Within TASK, In-site Mg with added H close to the a-Al2O3/a-In3GaZn2O8 interface (2.4 Å into the amorphous In3GaZn2O8 from interface 1) (remark: one site in one model; shallow levels aren't counted) is found to have a stable defect charge from VBM to CBM of amorphous In3GaZn2O8 of 0.00 e.

Within HISS, oxygen vacancy near the a-HfO2/a-In3GaZn2O8 interface (4.4 Å into the amorphous HfO2 from interface 1, at a site bonded to 3 Hf) (remark: one site in one model; shallow levels aren't counted; the defect moves or rebonds away from this site; a lower structure may be missing) is found to have a stable defect charge from VBM to CBM of amorphous In3GaZn2O8 of 2 e.